Q: What does r2SCAN+U give for BiCrO4 [Cmcm]?
A: The density of states effective mass for electrons is 5.1 mₑ, the effective density of states for electrons at T = 300 K is 2.9e+20 per cm³, the gap to the next-higher conduction band in the same spin channel is 0.06 eV, the mh is 3.9 mₑ, the hole DOS mass mdh is 4.2 mₑ and the valence-band effective DOS at 300 K is 2.2e+20 per cm³.

Task: estimate the r²SCAN result for Zr3Pt3Sb4 [I-43d].
Answer: density of states effective mass for electrons 1.1 mₑ, effective density of states for electrons at T = 300 K 2.7e+19 per cm³, energy offset of the second conduction band from the first 0.00 eV, mh 1.5 mₑ, hole DOS mass mdh 9.8 mₑ and valence-band effective DOS at 300 K 7.7e+20 per cm³

Task: estimate the r2SCAN+rVV10 result for C4H4N2 [P21/c].
Answer: density of states effective mass for electrons 7.9 mₑ, effective density of states for electrons at T = 300 K 5.6e+20 per cm³, energy offset of the second conduction band from the first 0.00 eV, mh 1.5 mₑ, hole DOS mass mdh 2.0 mₑ and valence-band effective DOS at 300 K 6.9e+19 per cm³

Q: What does r2SCAN+rVV10 give for Y4N2Te3 [P2_1/c]?
A: The density of states effective mass for electrons is 2.4 mₑ, the effective density of states for electrons at T = 300 K is 9.4e+19 per cm³, the energy offset of the second conduction band from the first is 0.00 eV, the mh is 0.52 mₑ, the hole DOS mass mdh is 0.99 mₑ and the valence-band effective DOS at 300 K is 2.5e+19 per cm³.

Task: estimate the r2SCAN+rVV10 result for CsLiNpS3 [Cmcm].
Answer: density of states effective mass for electrons 8.1 mₑ, effective density of states for electrons at T = 300 K 5.8e+20 per cm³, gap to the next-higher conduction band in the same spin channel 0.00 eV, mh 3.4 mₑ, hole DOS mass mdh 4.6 mₑ and valence-band effective DOS at 300 K 2.5e+20 per cm³

Task: estimate the r2SCAN+rVV10 result for CsMgAuSe2 [Cmme].
Answer: density of states effective mass for electrons 0.40 mₑ, effective density of states for electrons at T = 300 K 6.4e+18 per cm³, energy offset of the second conduction band from the first 0.53 eV, mh 0.71 mₑ, hole DOS mass mdh 2.4 mₑ and valence-band effective DOS at 300 K 9.3e+19 per cm³

Q: What does r2SCAN+rVV10 give for CdC6O4Cl2·3H2O [C2/c]?
A: The density of states effective mass for electrons is 5.3 mₑ, the effective density of states for electrons at T = 300 K is 3.1e+20 per cm³, the energy offset of the second conduction band from the first is 0.00 eV, the mh is 5.4 mₑ, the hole DOS mass mdh is 8.6 mₑ and the valence-band effective DOS at 300 K is 6.4e+20 per cm³.

Task: estimate the r2SCAN+U+rVV10 result for Rb3Mn2Cl7 [I4/mmm].
Answer: density of states effective mass for electrons 5.2 mₑ, effective density of states for electrons at T = 300 K 3e+20 per cm³, gap to the next-higher conduction band in the same spin channel 0.00 eV, mh 6.2 mₑ, hole DOS mass mdh 7.4 mₑ and valence-band effective DOS at 300 K 5e+20 per cm³

Q: What does r2SCAN+U give for BaCrV2O8 [P-3m1]?
A: The density of states effective mass for electrons is 23 mₑ, the effective density of states for electrons at T = 300 K is 2.8e+21 per cm³, the gap to the next-higher conduction band in the same spin channel is 1.41 eV, the mh is 5.1 mₑ, the hole DOS mass mdh is 11 mₑ and the valence-band effective DOS at 300 K is 9.4e+20 per cm³.

Task: estimate the r²SCAN result for magnesium tungsten oxide [I4_1/amd].
Answer: density of states effective mass for electrons 1.8 mₑ, effective density of states for electrons at T = 300 K 6e+19 per cm³, energy offset of the second conduction band from the first 0.29 eV, mh 4.3 mₑ, hole DOS mass mdh 4.8 mₑ and valence-band effective DOS at 300 K 2.6e+20 per cm³

Q: What does r2SCAN+rVV10 give for C12H15Cl2NO4 [P-1]?
A: The density of states effective mass for electrons is 15 mₑ, the effective density of states for electrons at T = 300 K is 1.5e+21 per cm³, the energy offset of the second conduction band from the first is 0.08 eV, the mh is 10 mₑ, the hole DOS mass mdh is 9.0 mₑ and the valence-band effective DOS at 300 K is 6.7e+20 per cm³.

Task: estimate the r2SCAN+rVV10 result for AsOCl [P21/c].
Answer: density of states effective mass for electrons 0.97 mₑ, effective density of states for electrons at T = 300 K 2.4e+19 per cm³, energy offset of the second conduction band from the first 1.37 eV, mh 0.87 mₑ, hole DOS mass mdh 1.3 mₑ and valence-band effective DOS at 300 K 3.8e+19 per cm³

Q: What does r2SCAN+U give for NaBiMoReO8 [I-4]?
A: The density of states effective mass for electrons is 6.1 mₑ, the effective density of states for electrons at T = 300 K is 3.8e+20 per cm³, the gap to the next-higher conduction band in the same spin channel is 0.04 eV, the mh is 3.5 mₑ, the hole DOS mass mdh is 8.0 mₑ and the valence-band effective DOS at 300 K is 5.7e+20 per cm³.

Q: What does r2SCAN+rVV10 give for Ra3SrPo4 [Cmmm]?
A: The density of states effective mass for electrons is 0.70 mₑ, the effective density of states for electrons at T = 300 K is 1.5e+19 per cm³, the energy offset of the second conduction band from the first is 0.03 eV, the mh is 0.67 mₑ, the hole DOS mass mdh is 1.5 mₑ and the valence-band effective DOS at 300 K is 4.6e+19 per cm³.

Q: What does r2SCAN+rVV10 give for CaMg2BiP [P3m1]?
A: The density of states effective mass for electrons is 2.2 mₑ, the effective density of states for electrons at T = 300 K is 8e+19 per cm³, the energy offset of the second conduction band from the first is 1.06 eV, the mh is 0.46 mₑ, the hole DOS mass mdh is 0.95 mₑ and the valence-band effective DOS at 300 K is 2.3e+19 per cm³.

Q: What does r2SCAN+U+rVV10 give for Ti3BrCl7 [P1]?
A: The density of states effective mass for electrons is 21 mₑ, the effective density of states for electrons at T = 300 K is 2.4e+21 per cm³, the gap to the next-higher conduction band in the same spin channel is 0.04 eV, the mh is 24 mₑ, the in-plane effective mass of holes is 16 mₑ and the hole DOS mass mdh is 15 mₑ.

Q: What does r2SCAN+rVV10 give for C16H10S2 [P-1]?
A: The density of states effective mass for electrons is 3.5 mₑ, the effective density of states for electrons at T = 300 K is 1.7e+20 per cm³, the energy offset of the second conduction band from the first is 0.05 eV, the mh is 15 mₑ, the hole DOS mass mdh is 8.7 mₑ and the valence-band effective DOS at 300 K is 6.4e+20 per cm³.

Q: What does r2SCAN+U give for Mn2Fe3Nb(PO4)6 [R3]?
A: The density of states effective mass for electrons is 9.0 mₑ, the effective density of states for electrons at T = 300 K is 6.8e+20 per cm³, the gap to the next-higher conduction band in the same spin channel is 0.00 eV, the spin splitting between the conduction band edges is 0.18 eV, the mh is 4.7 mₑ and the hole DOS mass mdh is 6.8 mₑ.

Task: estimate the r2SCAN+rVV10 result for C15H14BrCuN3O2 [P-1].
Answer: density of states effective mass for electrons 10 mₑ, effective density of states for electrons at T = 300 K 8.4e+20 per cm³, gap to the next-higher conduction band in the same spin channel 0.03 eV, spin splitting between the conduction band edges 1.27 eV, mh 9.9 mₑ and hole DOS mass mdh 6.5 mₑ

Q: What does r²SCAN give for MgMnS2 [R3m]?
A: The density of states effective mass for electrons is 1.4 mₑ, the effective density of states for electrons at T = 300 K is 4.1e+19 per cm³, the gap to the next-higher conduction band in the same spin channel is 0.36 eV, the mh is 1.8 mₑ, the hole DOS mass mdh is 2.9 mₑ and the valence-band effective DOS at 300 K is 1.3e+20 per cm³.

Task: estimate the r²SCAN result for K3PaO4 [P2/c].
Answer: density of states effective mass for electrons 8.8 mₑ, effective density of states for electrons at T = 300 K 6.5e+20 per cm³, energy offset of the second conduction band from the first 0.16 eV, mh 8.8 mₑ, hole DOS mass mdh 10 mₑ and valence-band effective DOS at 300 K 8.4e+20 per cm³

Q: What does r²SCAN give for olivine-type Mn2SiSe4?
A: The density of states effective mass for electrons is 0.64 mₑ, the effective density of states for electrons at T = 300 K is 1.3e+19 per cm³, the gap to the next-higher conduction band in the same spin channel is 0.28 eV, the mh is 0.84 mₑ, the hole DOS mass mdh is 1.4 mₑ and the valence-band effective DOS at 300 K is 4.2e+19 per cm³.

Q: What does r²SCAN give for MgBe2TeO6 [C2/c]?
A: The density of states effective mass for electrons is 0.52 mₑ, the effective density of states for electrons at T = 300 K is 9.4e+18 per cm³, the energy offset of the second conduction band from the first is 1.08 eV, the mh is 3.3 mₑ, the hole DOS mass mdh is 4.5 mₑ and the valence-band effective DOS at 300 K is 2.4e+20 per cm³.

Task: estimate the r²SCAN result for Li5InCl8 [F-43m].
Answer: density of states effective mass for electrons 0.45 mₑ, effective density of states for electrons at T = 300 K 7.5e+18 per cm³, energy offset of the second conduction band from the first 3.37 eV, mh 3.1 mₑ, hole DOS mass mdh 8.9 mₑ and valence-band effective DOS at 300 K 6.6e+20 per cm³

Q: What does r²SCAN give for CsAgBeF4 [P2_1/m]?
A: The density of states effective mass for electrons is 0.70 mₑ, the effective density of states for electrons at T = 300 K is 1.5e+19 per cm³, the energy offset of the second conduction band from the first is 3.02 eV, the mh is 3.3 mₑ, the hole DOS mass mdh is 14 mₑ and the valence-band effective DOS at 300 K is 1.3e+21 per cm³.

Task: estimate the r2SCAN+rVV10 result for C5H5AlBr3N [P21/c].
Answer: density of states effective mass for electrons 6.6 mₑ, effective density of states for electrons at T = 300 K 4.2e+20 per cm³, energy offset of the second conduction band from the first 0.00 eV, mh 7.5 mₑ, hole DOS mass mdh 9.9 mₑ and valence-band effective DOS at 300 K 7.9e+20 per cm³

Q: What does r2SCAN+rVV10 give for FrAmCl3 [I4/mcm]?
A: The density of states effective mass for electrons is 0.21 mₑ, the effective density of states for electrons at T = 300 K is 2.4e+18 per cm³, the gap to the next-higher conduction band in the same spin channel is 0.32 eV, the spin splitting between the conduction band edges is 0.24 eV, the mh is 3.0 mₑ and the hole DOS mass mdh is 3.9 mₑ.

Q: What does r²SCAN give for lautarite Ca(IO3)2 [P21/c]?
A: The density of states effective mass for electrons is 4.7 mₑ, the effective density of states for electrons at T = 300 K is 2.5e+20 per cm³, the energy offset of the second conduction band from the first is 0.00 eV, the mh is 3.3 mₑ, the hole DOS mass mdh is 3.4 mₑ and the valence-band effective DOS at 300 K is 1.6e+20 per cm³.

Q: What does r2SCAN+U give for Tl3Zn2VF9 [P-3m1]?
A: The density of states effective mass for electrons is 0.70 mₑ, the effective density of states for electrons at T = 300 K is 1.5e+19 per cm³, the gap to the next-higher conduction band in the same spin channel is 1.12 eV, the spin splitting between the conduction band edges is 0.09 eV, the hole DOS mass mdh is 35 mₑ and the valence-band effective DOS at 300 K is 5.1e+21 per cm³.

Task: estimate the r2SCAN+rVV10 result for K2TlInBr6 [R3].
Answer: density of states effective mass for electrons 1.3 mₑ, effective density of states for electrons at T = 300 K 3.9e+19 per cm³, energy offset of the second conduction band from the first 2.24 eV, mh 1.7 mₑ, hole DOS mass mdh 3.7 mₑ and valence-band effective DOS at 300 K 1.8e+20 per cm³

Q: What does r²SCAN give for Sr2PbSnO6 [P2_1/c]?
A: The density of states effective mass for electrons is 0.50 mₑ, the effective density of states for electrons at T = 300 K is 9e+18 per cm³, the energy offset of the second conduction band from the first is 2.03 eV, the mh is 2.6 mₑ, the hole DOS mass mdh is 4.0 mₑ and the valence-band effective DOS at 300 K is 2e+20 per cm³.

Q: What does r2SCAN+rVV10 give for RbZnPS4 [P2_1/m]?
A: The density of states effective mass for electrons is 2.2 mₑ, the effective density of states for electrons at T = 300 K is 8.1e+19 per cm³, the energy offset of the second conduction band from the first is 0.41 eV, the mh is 1.5 mₑ, the hole DOS mass mdh is 1.8 mₑ and the valence-band effective DOS at 300 K is 6.1e+19 per cm³.